vdW-DF-C09 run on AgInSe2 (R3m), (11-20) surface, 6.5 Å film finished: ionization energy = 5.28 eV
r2SCAN meta-GGA run on Sn₃Te₂S₄, two-dimensional crystal finished: ionization energy = 6.24 eV
HSE06 hybrid DFT run on orthorhombic Ca₂SnSe₄ (Pbam), (010) face, 17.5-Å-thick slab finished: ionization energy = 5.64 eV
HSE06 hybrid DFT run on MgBeZn2O4 (I-42m), (100) surface, 11.0 Å film finished: ionization energy = 7.11 eV
r2SCAN meta-GGA run on monoclinic ordered GeS₀.₅Te₀.₅ (P2₁/m), (100) face, 5.8-Å-thick slab (remark: doubtful: the cell's symmetry or starting geometry may have kept it from a lower structure) finished: ionization energy = 4.47 eV
GGA-PBEsol run on Cd2Zn3S2Se3 (Imm2), (100) surface, 4.0 Å film finished: ionization energy = 5.64 eV
GGA-PBEsol run on Ti2GeO6 (P42/mnm), (001) surface, 4.4 Å film finished: ionization energy = 5.07 eV
r2SCAN meta-GGA run on Nb₃TeCl₇, two-dimensional crystal (remark: doubtful) finished: ionization energy = 5.69 eV
GGA-PBEsol run on rhombohedral RbLi₂InCl₆ (R3̄), (112̄0) face, 12.7-Å-thick slab finished: ionization energy = 7.31 eV
r²SCAN+D4 run on monoclinic thiodithiazyl dichloride (N₂S₃Cl₂) (P2₁), two-dimensional crystal, 2-layer (remark: doubtful) finished: ionization energy = 5.99 eV
TASK run on CaMgS₂, slab cut parallel to the (001) plane, around 8 Å in thickness, indices relative to the ordered structure's axes, outermost Mg exchanged for Cd finished: ionization energy = 5.22 eV
r²SCAN+rVV10 run on rhombohedral SrNiF₆ (R3̄m), (112̄0) face, 7.1-Å-thick slab finished: ionization energy = 9.42 eV